DFT results

V3S2 (I4/mmm), under 1.5 GPa pressure | r2SCAN+rVV10 | DOS within ~0.2 eV of EF: 0.661 states/eV per atom
Ga2Ti4VTa (I4/mmm) | PBEsol | DOS within ~0.2 eV of EF: 1.241 states/eV per atom | spin polarization near the Fermi level: -8.98 % | maximum spin magnetic moment on a single atom: 0.832 μB
Pt2SrB2C (I4/mmm) | MS-PBEl | DOS within ~0.2 eV of EF: 0.144 states/eV per atom
B2 RhAl (Pm-3m), -3% biaxial strain in the (110) plane | HSE06 | DOS within ~0.2 eV of EF: 0.171 states/eV per atom | Fermi-surface average of vF: 7.836 10⁵ m/s | total energy per atom referenced to zero strain: 34.47 meV/atom | average in-plane stress (σxx + σyy)/2 (tensile > 0): -15.12 GPa
La2AuAg3 (Pmm2), at 3 GPa | HSE06 | DOS within ~0.2 eV of EF: 0.648 states/eV per atom
TiN (P63/mmc), initial structure: wurtzite | AM05 | DOS within ~0.2 eV of EF: 0.479 states/eV per atom | Fermi-surface average of vF: 4.934 10⁵ m/s | isotropically averaged Drude plasma energy: 5.633 eV | Drude ħω_p (ab-plane component): 5.258 eV | c-axis unscreened plasma energy: 6.316 eV | direction-averaged ρλ: 8.511 10⁻¹⁶ Ω m²; vs observed: TiN (Fm-3m): plasma energy = 7 eV
AgRh2Ti3 (P4/mmm) | vdW-DF2 (remark: doubtful) | DOS within ~0.2 eV of EF: 1.217 states/eV per atom
A15 AuNb3, +1.5% (111) biaxial strain | HISS | DOS within ~0.2 eV of EF: 1.107 states/eV per atom | total energy per atom referenced to zero strain: 5.396 meV/atom | average in-plane stress (σxx + σyy)/2 (tensile > 0): 3.561 GPa
PtTi3N (Pm-3m), constrained to the Cr3PtN lattice | TPSS | DOS within ~0.2 eV of EF: 0.696 states/eV per atom
AgPdY2 (P4/mmm), (110)-plane biaxial strain: +2%, cell clamped out of plane | r²SCAN | DOS within ~0.2 eV of EF: 0.741 states/eV per atom | average in-plane stress (σxx + σyy)/2 (tensile > 0): 3.211 GPa
Rh2AlSi2 (P-3m1), on the lattice of Ni2AlSi2 | r²SCAN | DOS within ~0.2 eV of EF: 0.177 states/eV per atom
L21 GaCo2Fe, +1.6% (001) biaxial strain | rSCAN | DOS within ~0.2 eV of EF: 0.430 states/eV per atom | Fermi-surface average of vF: 4.626 10⁵ m/s | spin polarization near the Fermi level: -14.32 % | maximum spin magnetic moment on a single atom: 2.930 μB
IrRuGe2 (P4/mmm) | LDA | DOS within ~0.2 eV of EF: 0.703 states/eV per atom | Fermi-surface average of vF: 3.801 10⁵ m/s
1T-PdSe2, under 10 GPa pressure | r²SCAN | DOS within ~0.2 eV of EF: 0.405 states/eV per atom | Fermi-surface average of vF: 6.052 10⁵ m/s
AlGa3N3As (Pm), -1.2% (001) biaxial strain | vdW-DF-cx | DOS within ~0.2 eV of EF: 0.056 states/eV per atom
Ga2InNAs2 (Imm2) | PBEsol | DOS within ~0.2 eV of EF: 0.092 states/eV per atom
Rh (P63/mmc), +2% biaxial strain in the (0001) plane, other dimensions held | HSE03 | DOS within ~0.2 eV of EF: 1.270 states/eV per atom | Fermi-surface average of vF: 4.154 10⁵ m/s
Zn3Hf (Pm-3m) | rev-vdW-DF2 | DOS within ~0.2 eV of EF: 0.602 states/eV per atom | Fermi-surface average of vF: 4.913 10⁵ m/s
ordered Hf0.5Ti0.5N (P-3m1) | LDA (VWN) | DOS within ~0.2 eV of EF: 0.336 states/eV per atom
Zn6CuMn (P4/mmm), +2% (001) biaxial strain | WC | DOS within ~0.2 eV of EF: 0.312 states/eV per atom | maximum spin magnetic moment on a single atom: 3.203 μB
1T-TaSe2, under uniaxial strain of -1% in the [1-100] direction | rev-vdW-DF2 | DOS within ~0.2 eV of EF: 0.518 states/eV per atom | Fermi-surface average of vF: 5.241 10⁵ m/s | total energy per atom referenced to zero strain: 0.916 meV/atom | tension-positive uniaxial stress: -1.333 GPa
Ga2AgTi (P4/mmm) | rSCAN | DOS within ~0.2 eV of EF: 0.416 states/eV per atom | Fermi-surface average of vF: 5.097 10⁵ m/s
Al2Ag2MgBa (P-3m1) | r2SCAN-L | DOS within ~0.2 eV of EF: 0.469 states/eV per atom
Sc4O (Pm-3m) | HSE06 | DOS within ~0.2 eV of EF: 1.187 states/eV per atom
Al2Fe3Ge (P-3m1) | r2SCAN+SOC (remark: doubtful) | DOS within ~0.2 eV of EF: 0.832 states/eV per atom | maximum spin magnetic moment on a single atom: 0.863 μB | maximum absolute m_orb over all atomic sites: 0.034 μB
ZnNiPdCa2 (Imm2), under 10 GPa pressure | r2SCAN+rVV10 | DOS within ~0.2 eV of EF: 0.430 states/eV per atom
InY2 (P63/mmc), uniaxial ε_[1-100] = +2.4%, ε⊥ = 0 | r2SCAN+SOC | DOS within ~0.2 eV of EF: 1.249 states/eV per atom | total energy per atom referenced to zero strain: 4.270 meV/atom | tension-positive uniaxial stress: 1.971 GPa
SnCdCu2SeTe3 (Cm), uniaxial ε_[010] = +3%, ε⊥ = 0 | PBEsol | DOS within ~0.2 eV of EF: 0.063 states/eV per atom | total energy per atom referenced to zero strain: 6.523 meV/atom | tension-positive uniaxial stress: 2.433 GPa
Al6CuIr (P4/mmm) | PBEsol | DOS within ~0.2 eV of EF: 0.374 states/eV per atom
Zn2CuTa (P4mm) | r2SCAN+SOC | DOS within ~0.2 eV of EF: 0.380 states/eV per atom | Fermi-surface average of vF: 6.789 10⁵ m/s
Cu2Pd3V (P4/mmm) | HISS+SOC | DOS within ~0.2 eV of EF: 0.390 states/eV per atom
Zr3SiSe (Cmcm) | HSE06 | DOS within ~0.2 eV of EF: 0.297 states/eV per atom